Calculated properties

crystal & case & theory & remark & effective coordination number in cation layer 1 from the surface, averaged over both faces & effective coordination number in cation layer 2 from the surface, averaged over both faces & effective coordination number in cation layer 3 from the surface, averaged over both faces \\
\hline
unsupported (111) nanosheet comprising 5 cationic layers of m-HfO2 (P21/c) & surface oxygen replaced by chlorine (2 Cl per O), 1 O exchanged per side per 49 Å² & r²SCAN+rVV10 & not checked against measurements & 5.9 & 6.7 & 6.7 \\
a free-standing (111) film of 5 cation layers cut from cubic (Fm-3m) ZrO2 & at +1.5% biaxial strain, bare, held to its symmetry & r²SCAN+rVV10 & not checked against measurements; keeps its phase only while its symmetry is held & 6.9 & 7.9 & 8.0 \\